Ag2CdSiSe3S (P1) was studied in r2SCAN, where its K_0 equals 41 GPa.